DFT results

| Crystal | Symmetry | System | Functional | Remark | Result |
|---|---|---|---|---|---|
| isolated neutral Sb–Te atom pair | - | lowest electronic state found, unrestricted calculation | scalar-relativistic LDA | unlike r2SCAN's | net number of unpaired spins (0.7 Å apart) 1 |
| InGaZnO$_{4}$ in the amorphous state | - | Ga atom (bonded to 6 O; 3.99 Å from the defect) at an O vacancy (charge 0; the missing O was bonded to 1 In, 1 Ga and 1 Zn; nearest metals In at 1.4 Å, Ga at 1.6 Å, Zn at 2.3 Å, Zn at 2.8 Å and Zn at 3.0 Å) | HSE06 on r2SCAN geometries | such values missed their lab check; a learned potential made the glass | quadrupole coupling C_Q of ⁷¹Ga 11.2 MHz |
| gas-phase abstraction Ni(tmeda)Cl2 + CH3 → Ni(tmeda)Cl + CH3Cl | - | tmeda: tetramethylethylenediamine | r2SCAN-D4//ωB97X-D3(BJ) | the same calculation in ωB97M-V missed its lab check on transition metals' reaction enthalpies | reaction enthalpy at 298 K 29.8 kJ/mol |
| gaseous RuH2Cl | - | name: chlorodihydridoruthenium | CCSD(T)//ωB97X-D3(BJ) | not checked against measurements | anion vertical detachment energy 2.48 eV |
| rutile SnO$_{2}$ | - | yttrium on the tin site, in the q = -1 charge state | r2SCAN | such values missed their lab check | initial-state O 1s binding-energy shift from the perfect crystal (mean over 4 atoms 2.2 Å from the defect's centre, the lower in value of 2 sorts there) -1.06 eV; initial-state O 1s binding-energy shift from the perfect crystal (mean over 2 atoms 2.2 Å from the defect's centre, the higher in value of 2 sorts there) -0.94 eV; initial-state O 1s binding-energy shift from the perfect crystal (mean over 4 atoms 3.6 Å from the defect's centre) -0.28 eV |
| adsorbed RuO$_{4}$ on an unsupported MoS$_{2}$ monolayer | - | molecular adsorption, coverage 0.72 nm⁻² | r2SCAN+rVV10 | - | deformation energy of the surface 0.00 eV; deformation energy of the adsorbate 0.01 eV; interaction energy of the deformed adsorbate and surface -0.40 eV; nonlocal dispersion term of the adsorption energy -0.26 eV; zero-point energy change on adsorption 0.01 eV; highest harmonic wavenumber of the adsorbate 983 cm-1 |
| Ni$_{2}$Al$_{3}$ | P$\bar{3}$m1 | O trapped at a vacancy of Ni, O in 4-fold Al coordination | PBEsol on rescaled r2SCAN geometries | not checked against measurements | binding energy of interstitial O to the vacancy (positive if they attract, without zero-point energy) 0.97 eV; binding energy of interstitial O to the vacancy (positive if they attract, with zero-point energy from r2SCAN) 0.98 eV |
| β-Si$_{3}$N$_{4}$ | P6$_{3}$/m | silver on the silicon site, dopant-favourable growth limit, (Δμ_Ag, Δμ_Si) = (0, -1.6) eV with respect to the elements | r2SCAN with HSE06 band edges | not converged with the cell's size; an unsure finite-size correction; not checked against measurements | formation energy with Fermi level at valence band top (charge -3) 15.90 eV |
| rutile TiO2 with 2 Al for Ti and 2 interstitial H in 8 formula units | - | lowest arrangement found, stress-free, space group P1, the ideal rutile cell's axes a ≤ b | PBEsol | not checked against measurements; undoped rutile TiO2 comes out much too soft; includes local shifts around the defects | mean polar displacement of Ti along a 0.034 Å; mean polar displacement of Ti along b 0.014 Å; mean polar displacement of Ti along c 0.033 Å; ionic polarization from formal charges 6.3 μC/cm² |
| amorphous In-Ga-Zn oxide (In:Ga:Zn = 3:1:1) | - | O atom (bonded to 3 In and 1 Ga; 2.94 Å from the defect) at an O vacancy holding one H (charge -1; as H on metal; the missing O was bonded to 2 In and 1 Ga; nearest metals Ga at 1.9 Å, In at 2.2 Å, In at 2.5 Å, In at 3.5 Å and In at 3.7 Å) | HSE06 on r2SCAN geometries | such values missed their lab check; a learned potential made the glass; it may ionize in a larger cell; metals trap two of the electrons, and in HSE06 such forms are almost never as stable as charge +1 | quadrupole coupling C_Q of ¹⁷O -2.10 MHz |
| wurtzite ZnO | P6$_{3}$mc | beryllium on the zinc site, N$_{defect}$ = 1E+20 cm-3, zero defect charge | PBEsol (partly with r2SCAN force constants) + T-matrix and Boltzmann transport | the same calculation in r2SCAN missed its lab check | lattice thermal conductivity at 300 K (perpendicular to c) 36.5 W/(m K); lattice thermal conductivity at 300 K (along c) 39.9 W/(m K) |
| RuAl | Pm-3m | Li migration by the vacancy mechanism, on Ru's site, paired with a vacancy of Ru | r2SCAN | - | Bader charge of Li (in the lowest state) 0.83 e; magnetic moment of Li (in the lowest state) 0.0 μB; relaxation volume (in the lowest state) 0.8 Å³; shortest Li-Al distance (in the lowest state) 2.65 Å; shortest Li-Ru distance (in the lowest state) 2.90 Å |
| SiHF$_{2}$* → SiHF* + F* on the Si-terminated tetragonal MoSi$_{2}$(112) surface | - | - | optB88-vdW//rev-vdW-DF2 | not checked against measurements | reaction energy (each species adsorbed separately) -0.12 eV |
| non-crystalline In–Ga–Zn oxide with [In]:[Ga]:[Zn] = 2:1:1 | - | O atom (bonded to 1 In and 2 Ga; 2.33 Å from the defect) at an O vacancy holding one H (charge -1; as H on metal; the missing O was bonded to 3 In and 1 Ga; nearest metals In at 1.8 Å, In at 2.4 Å, Ga at 2.6 Å, In at 3.5 Å and In at 3.6 Å) | HSE06 on r2SCAN geometries | such values missed their lab check; a learned potential made the glass; it may ionize in a larger cell; metals trap two of the electrons, and in HSE06 such forms are almost never as stable as charge +1; includes a lasting rearrangement of the glass | quadrupole coupling C_Q of ¹⁷O 3.48 MHz |
| Si-terminated ZrSi$_{2}$(021) with one Zr atom 4.3 Å below the surface replaced by Ge | - | axes c < a < b | rev-vdW-DF2 | - | height of Ge above the clean surface's top atoms -4.15 Å; displacement of Ge from the lattice site 0.48 Å; distance from Ge to the nearest Si 2.51 Å; Bader charge of Ge 0.05 e; largest displacement of a host atom 0.18 Å |
| Si-terminated Mo$_{3}$Si(110) with an adlayer of SiF | - | 1.35 nm² of surface per periodic cell | optB88-vdW//rev-vdW-DF2 | not checked against measurements; at best metastable in rev-vdW-DF2 | mean formation energy per adsorbate (12.6 per nm², against HF(g), SiH4(g) and H2(g)) -1.22 eV; mean formation energy per adsorbate (13.3 per nm², against HF(g), SiH4(g) and H2(g)) -1.15 eV |